Simulation summary

monoclinic K2B2Se7 (C2/c), evaluated at temperature T = 600 K by r2SCAN+rVV10 => κ_L 0.53 W/(m K), κ_lat without phonon-isotope scattering 0.54 W/(m K), polycrystalline lattice thermal conductivity (100 nm grain size) 0.48 W/(m K), thermal diffusivity of the lattice 0.34 mm²/s, isochoric heat capacity per unit volume 1.55 MJ/(m³ K), heat-capacity-weighted anharmonic phonon linewidth as a percentage of frequency 6.2
triclinic BaFeSn2F8 (P-1) by r2SCAN+U => mean on-site force constant Φ_ii of Ba 84 N/m, mean on-site force constant Φ_ii of Fe 165 N/m, mean on-site force constant Φ_ii of Sn 183 N/m, mean on-site force constant Φ_ii of F 75 N/m
tetragonal zinc gallium telluride (P-42m) by r2SCAN + SOC (remark: The undoped crystal's own electrons and holes change the coefficient by 10 μV/K or more up to 10¹⁸ per cm³ at 900 K, and the second set's often at heavier doping and lower temperature too. Those values hang on the gap, and on giving electrons and holes the same relaxation time. r2SCAN usually makes a gap too narrow. HSE06 gives these bands a gap of 1.08 eV) => a-axis Seebeck coefficient α_a (undoped, T = 600 K) -249 μV/K, a-axis Seebeck coefficient α_a (undoped, T = 900 K) -186 μV/K, Seebeck coefficient along c at zero doping and T = 600 K -374 μV/K, Seebeck coefficient along c at zero doping and T = 900 K -263 μV/K
orthorhombic BaAu2SnSe4 (I222) by r2SCAN+rVV10 and r2SCAN => frequency of the most intense Raman mode 179 cm⁻¹, percentage of the total Raman spectral area in the strongest line 44, scattering efficiency of the strongest Raman-active phonon 11000 ×10⁻⁹ per cm per sr, Raman efficiency summed over all modes 24000 ×10⁻⁹ per cm per sr, mean optical dielectric constant 7.44